First-principles data

Task: estimate the a fit to the RPA's screening (on r2SCAN's bands) result for beta-boron oxide (Cmc21).
Answer: inverse range of the screening 1.57 Å⁻¹

Q: What does r2SCAN+rVV10 give for rhombohedral KSiB3 (R-3m)?
A: The energy above competing phases is 0 meV/atom.

Task: estimate the r2SCAN meta-GGA result for tetragonal InSbO4 (indium antimonate) (I41md).
Answer: density 6.78 g/cm³, energy above competing phases 39 meV/atom and cohesive energy 4.40 eV/atom
As measured, InSbO4 (tetragonal, P42/mnm) has a density of 6.89 g/cm³ (calculated from lattice parameters).

Task: estimate the HSE06 hybrid DFT result for tetragonal LaAc2BiThO4Te (P4/nmm).
Answer: calculated band gap 1.0 eV

Q: What does r2SCAN meta-GGA give for tetragonal Li3Nd2BiTe2O12 (I41/acd) (temperature: 300)?
A: The lattice thermal conductivity in its best direction at 300 K by the Boltzmann equation in r2SCAN is 2.63 W/(m K), the mean lattice thermal conductivity with one isotope of each element at 300 K by the Boltzmann equation in r2SCAN is 2.57 W/(m K), the share of the heat-carrying phonons' scattering that is by four-phonon collisions at 300 K by the Boltzmann equation in r2SCAN is 10.3 %, the free path beyond which half of the heat is carried at 300 K by the Boltzmann equation in r2SCAN is 74.5 nm, the lattice thermal conductivity along a at 300 K by the Boltzmann equation in r2SCAN is 2.52 W/(m K) and the lattice thermal conductivity along b at 300 K by the Boltzmann equation in r2SCAN is 2.52 W/(m K).

Q: What does Boltzmann equation in PET-MAD, on a structure that the potential relaxed and DFT didn't give for tetragonal MgGa2GeN4 (I-4) (temperature: 300)?
A: The share of the lattice thermal conductivity that is tunnelling between modes at 300 K by the Boltzmann equation in a learned potential is 0.21 %, the share of the heat-carrying phonons' scattering that is by four-phonon collisions at 300 K by the Boltzmann equation in a learned potential is 2.1 %, the free path beyond which half of the heat is carried at 300 K by the Boltzmann equation in a learned potential is 266.6 nm, the lattice thermal conductivity along a at 300 K by the Boltzmann equation in a learned potential is 83.71 W/(m K), the lattice thermal conductivity along b at 300 K by the Boltzmann equation in a learned potential is 83.71 W/(m K) and the lattice thermal conductivity along c at 300 K by the Boltzmann equation in a learned potential is 82.86 W/(m K).

Q: What does r2SCAN meta-GGA give for Y3Ga3Al2O12 (Ia-3d)?
A: The shear modulus is 101 GPa and the Young's modulus is 256 GPa.

Q: What does r2SCAN meta-GGA give for cubic ordered Sn0.5Ge0.375Si0.125 (P-43m)?
A: The density is 5.27 g/cm³, the cohesive energy is 3.61 eV/atom and the states at Fermi level is 0.002 per eV per atom.

Task: estimate the r2SCAN+U result for orthorhombic Ti16O31 (Amm2).
Answer: calculated band gap 0.2 eV

Task: estimate the HSE06 hybrid DFT result for KP3 (R3).
Answer: calculated band gap 2.4 eV

Task: estimate the phonons alone in r2SCAN, at 300 K result for CsCl-type TiFe.
Answer: mean free path of electrons at 300 K in r2SCAN 37.9 nm

Q: What does an optimally tuned hybrid with spin-orbit coupling give for monoclinic Li3PbBi3ZnCl16 (P2)?
A: The calculated band gap is 4.1 eV.

Q: What does rev-vdW-DF2 give for tetragonal BaMgSn (P4/nmm)?
A: The density is 4.76 g/cm³, the energy above competing phases is -71 meV/atom and the states at Fermi level is 0.11 per eV per atom.

Q: What does r2SCAN meta-GGA give for trigonal LaNb7O19 (P321)?
A: The calculated least direct gap is 2.83 eV.

Q: What does r2SCANh give for monoclinic GaAl3P2S3 (P21)?
A: The volume is 22 Å³/atom.

Q: What does r2SCAN+U give for NaAg3Bi2Ni4V6O24 (P-1)?
A: The shear modulus is 32 GPa and the Young's modulus is 88 GPa.

Q: What does r2SCAN+U give for hexagonal Ba5AgV3O12 (P63/m)?
A: The volume is 18 Å³/atom.

Q: What does r2SCAN meta-GGA give for the (01-18) surface of rhombohedral LaThSc2Bi2Sb2 (R-3m)?
A: The surface energy is 0.6 J/m2.

Q: What does HSE06 hybrid DFT give for monoclinic Ag2PdO3 (Cm)?
A: The calculated band gap is 1.4 eV.

Q: What does DD-r2SCANH with spin-orbit coupling give for orthorhombic Tl2Zn3S4 (Ibam)?
A: The excess of the least direct gap over the band gap by DD-r2SCANH is 0.02 eV.

Task: estimate the r2SCAN meta-GGA result for LiGaGe2N4 (I-42m) (temperature: 300).
Answer: lattice thermal conductivity along c at 300 K by the Boltzmann equation in r2SCAN 75.06 W/(m K) and rise in the lattice thermal conductivity in r2SCAN at 300 K with one isotope of each element 13.7 %

Task: estimate the r2SCAN meta-GGA result for hexagonal NaTaO2 (P63/mmc).
Answer: magnetic moment 0.0 μB/atom

Task: estimate the r2SCAN+rVV10 result for trigonal Mg5Pd5Sb (P3m1).
Answer: shear modulus 43 GPa and Young's modulus 112 GPa

Q: What does r2SCAN meta-GGA give for LiTiWCo2As3 (P3m1)?
A: The density is 7.44 g/cm³, the energy above competing phases is 53 meV/atom and the cohesive energy is 4.53 eV/atom.

Q: What does a learned potential, in random cells that it relaxed and DFT didn't give for tetragonal ordered Ga0.5Al0.5Sb (P-4m2) (pair: Al Ga)?
A: The ordering energy by a learned potential, in cells that it relaxed and DFT didn't is 0.0 meV per atom.

Q: What does phonons alone in r2SCAN, at 300 K give for Zr6C5N (C2/m)?
A: The mean free path of electrons at 300 K in r2SCAN is 13.4 nm.

Q: What does r2SCAN meta-GGA give for Hg2MoO4 (P2/c)?
A: The calculated band gap is 2.4 eV.

Q: What does r2SCAN meta-GGA give for tetragonal Cr3CN2 (P4/mmm)?
A: The shear modulus is 133 GPa and the Young's modulus is 326 GPa.

Task: estimate the r2SCAN meta-GGA result for the (1 1 0) surface of orthorhombic CsTaO3 (cesium tantalate) (Pbcm).
Answer: surface energy 0.2 J/m2

Q: What does r2SCAN+rVV10 give for orthorhombic GaSb (gallium antimonide) (Pbam)?
A: The shear modulus is 30 GPa and the Young's modulus is 74 GPa.
Measurements on GaSb (phase not stated) find a shear modulus of 34.2 GPa (isotropic average). Measurements on GaSb (sphalerite, F-43m) find a Young's modulus of 76 GPa.

Task: estimate the r2SCAN meta-GGA result for tetragonal ScZrZnGa3Al10 (P4mm).
Answer: resistivity at 300 K 12 μΩ cm

Q: What does r2SCAN meta-GGA give for the (11-20) surface of rhombohedral Na2Ga3N3H2 (R3m)?
A: The surface energy is 1.4 J/m2.